First-principles data

We ran transition-state theory with Eckart tunneling on r²SCAN-D4//ωB97X-D3(BJ) on the gas-phase proton-transfer reaction TiBr4 + CH3CH2OH → Ti(CH3CH2O)Br3 + HBr (remark: the same calculation in ωB97M-V missed its lab check on rates) and found that its log₁₀[k_∞(100 °C)/(cm³ molec⁻¹ s⁻¹)] is -15.2, its log₁₀[k_∞(200 °C)/(cm³ molec⁻¹ s⁻¹)] is -15.0, its log₁₀[k_∞(300 °C)/(cm³ molec⁻¹ s⁻¹)] is -14.9 and its log₁₀[k_∞(400 °C)/(cm³ molec⁻¹ s⁻¹)] is -14.7.
When the gas-phase protolysis TaH(NH2)2Cp2 + NH3 → Ta(NH2)3Cp2 + H2 is calculated with transition-state theory with Eckart tunneling on ωB97M-V//ωB97X-D3(BJ) (remark: this method missed its lab check on rates), the log₁₀[k_∞(100 °C)/(cm³ molec⁻¹ s⁻¹)] is -26.9, the log₁₀[k_∞(200 °C)/(cm³ molec⁻¹ s⁻¹)] is -24.1, the log₁₀[k_∞(300 °C)/(cm³ molec⁻¹ s⁻¹)] is -22.2 and the log₁₀[k_∞(400 °C)/(cm³ molec⁻¹ s⁻¹)] is -20.8.
We ran transition-state theory with Eckart tunneling on PBE0-D3(BJ)//ωB97X-D3(BJ) on the gas-phase reaction Ru(EtCp)(dmpd) + Si(NH2)4 → Ru(dmpd)(NH2) + Si(NH2)3(cyclo[C(CH2CH3)CHCHCHCH]) (second reactant: a molecular model of an amino group; surface modeled: silicon nitride; dmpd: 2,4-dimethylpentadienyl) (remark: not checked against measurements; another of the model's groups binds in the highest saddle, which may lie too low; a lower saddle may exist) and found that its log₁₀[k_∞(100 °C)/(cm³ molec⁻¹ s⁻¹)] is -48.4, its log₁₀[k_∞(200 °C)/(cm³ molec⁻¹ s⁻¹)] is -41.1, its log₁₀[k_∞(300 °C)/(cm³ molec⁻¹ s⁻¹)] is -36.8 and its log₁₀[k_∞(400 °C)/(cm³ molec⁻¹ s⁻¹)] is -33.8.
When the gas-phase protolysis AlHCl2 + H2 → AlH2Cl + HCl is calculated with transition-state theory with Eckart tunneling on r²SCAN-D4//ωB97X-D3(BJ) (remark: the same calculation in ωB97M-V missed its lab check on rates), the log₁₀[k_∞(100 °C)/(cm³ molec⁻¹ s⁻¹)] is -30.0, the log₁₀[k_∞(200 °C)/(cm³ molec⁻¹ s⁻¹)] is -25.9, the log₁₀[k_∞(300 °C)/(cm³ molec⁻¹ s⁻¹)] is -23.3 and the log₁₀[k_∞(400 °C)/(cm³ molec⁻¹ s⁻¹)] is -21.5.